According to r²SCAN, NPtTi2 (R-3m, No. 166) has an ε_2 at 3 eV excluding the intraband (Drude) term of 17 and an ε_2 at 5 eV excluding the intraband (Drude) term of 9.4.
At the r²SCAN level, GeIrY (P-62m, No. 189) shows a 4d-projected local density of states at the Fermi level per eV per yttrium atom of 0.25, a 5d-projected local density of states at the Fermi level per eV per iridium atom of 0.32, a 4s-projected local density of states at the Fermi level per eV per germanium atom of 0.011 and a 4p-projected local density of states at the Fermi level per eV per germanium atom of 0.19.
At the HSE06 level, AsLa3O3 (R-3, No. 148) shows a calculated VBM–CBM gap of 1.22 eV.
At the r²SCAN level, Ca6H2O19Si6 (P-1, No. 2) shows an average volume per atom of 13.4 Å³ per atom.
At the r²SCAN + spin-orbit coupling level, H4HgP2 (Cc, No. 9) shows a valence-band spin-splitting energy of 2 meV, a spin splitting of the conduction band of 26 meV and a spin-splitting parameter α of the conduction band of 0.17 eV Å.
At the r²SCAN+rVV10 level, Ce2KSe6Tl3 (C2/m, No. 12) shows an average volume per atom of 30.6 Å³ per atom.
At the r²SCAN+rVV10 level, Pa6BCl15 (Im-3m) shows a net magnetic moment μ of 0.00 μB per atom.
According to r²SCAN shifted to the HSE06 gap, Ba2H8O8Sn (P2_1/c, No. 14) has a refractive index along the b axis at 589 nm of 1.66, a n at 589 nm along the indicatrix axis 28° from the crystallographic c axis of 1.67 and a n(589 nm) at 52° from the a axis of 1.68.